Simulation summary

formula  symmetry  system  functional  remark  substitutional energy [eV]
KYIn2Cl6  R3, No. 146  Zr dopant on an Y site, 1 in 4  MS1  doubtful: it includes the strain energy of another functional's geometry  3.03
ThPo2Br2  C2/m, No. 12  Se dopant on a Br site, 1 in 12  r2SCAN  -  1.23
PtAg3  I4/mmm, No. 139  Au dopant on an Ag site (site 1 of 2), 1 in 24  TM  doubtful: it includes the strain energy of another functional's geometry  -0.10
Ti3O4  I4/mmm, No. 139  S dopant on an O site (4-fold site), 1 in 20  r2SCAN+D3(BJ)-ATM  -  4.16
Ta4MoS3Se7  Cm, No. 8  Cl dopant on a S site (site 1 of 3), 1 in 9  vdW-DF-cx  doubtful: it includes the strain energy of another functional's geometry  -0.63
PtSbTe  P2_13, No. 198  Bi dopant on a Pt site, 1 in 8  HSE06  -  2.49
Ba2Ti13O22  Cmce  S substituting for O (site 5 of 7), 1 in 44  PBEsol  -  4.28
RhIn5  Pmma  Pb substituting for In (site 2 of 4), 1 in 20  PBEsol  -  0.12
La2BiO2  I4/mmm, No. 139  Ti dopant on a La site, 1 in 10  PBEsol  -  2.27
Ba2MgAu3Zn4  P-4m2, No. 115  Cd dopant on a Mg site, 1 in 4  HSE06  -  -0.10
Sc2Pt5Ge  Pbam, No. 55  Hf dopant on a Sc site, 1 in 8  HSE06  -  0.75
HfZrCS  P-6m2, No. 187  F dopant on a S site (next to 6 Hf), 1 in 8  PBEsol  -  0.29
Cu3Sn  I4/mmm  Li substituting for Cu (site 2 of 2), 1 in 24  HSE06  -  -0.51
Zr3TiVGe3  P-31m, No. 162  As dopant on a Ge site, 1 in 12  r2SCAN  -  -0.59
Cr3Ni  Pm-3n, No. 223  Zn dopant on a Ni site, 1 in 8  r2SCAN+rVV10  -  0.34
wurtzite GaN  P63mc  Ni substituting for Ga, 1 in 18  SevenNet-l3i5 (machine-learned potential)  -  3.35
Ti5Cu  Cmmm, No. 65  Ni dopant on a Cu site, 1 in 6  r2SCAN+rVV10  -  -0.30
SrMgPt2Zn  I-4m2, No. 119  Y dopant on a Sr site, 1 in 5  r2SCAN  -  -0.46
MgCd7O8  P3m1, No. 156  Cu dopant on a Cd site (site 2 of 3), 1 in 21  PBEsol  -  1.75
Sr2Zn4Ga3Ge  C222, No. 21  In dopant on a Ga site (4-fold site), 1 in 9  r2SCAN  -  0.14
Sr2Ag4Zn3In  C222, No. 21  Cu dopant on a Zn site (8-fold site), 1 in 9  r2SCAN+SOC  doubtful: it includes the strain energy of another functional's geometry  0.46
TiTaPtAl3  Amm2, No. 38  Ir dopant on a Pt site, 1 in 6  r2SCAN  -  0.57
stannite Cu2CdSiTe4  -  Be dopant on a Cu site, 1 in 8  PBEsol  -  0.45
Li2TiTeO6  R3  Pb substituting for Li (3-fold site), 1 in 8  HSE06  doubtful: it includes the strain energy of another functional's geometry  5.24
NiAl2O4 (nickel aluminate)  I4_1/amd, No. 141  H dopant on an O site, 1 in 16  r2SCAN  doubtful: the run may have ended in a false, metastable or unconverged electronic or spin state  3.58
Y3Se2  P-3m1, No. 164  Cl dopant on a Se site, 1 in 14  r2SCAN  -  1.01
Ti3Ga  Pm-3n, No. 223  Ge dopant on a Ga site, 1 in 8  PET-OMat-S (machine-learned potential)  -  -0.34
Sr2PdSn3  Fmmm, No. 69  Li dopant on a Pd site, 1 in 4  r2SCAN  -  0.40
Ba5Sb4  P2_1/c, No. 14  K dopant on a Ba site (site 1 of 3), 1 in 20  HSE06  doubtful: it includes the strain energy of another functional's geometry  1.61
Hf4SeS  P-6m2, No. 187  N dopant on a S site, 1 in 4  PBEsol  -  1.00
In3Te4  R-3m, No. 166  Bi dopant on an In site (site 1 of 2), 1 in 12  r2SCAN  doubtful: it includes the strain energy of another functional's geometry  0.69
V3RuNi3Si5  R3m, No. 160  Cr dopant on a vanadium site (site 2 of 3), 1 in 9  r2SCAN+rVV10  doubtful: it includes the strain energy of another functional's geometry  0.74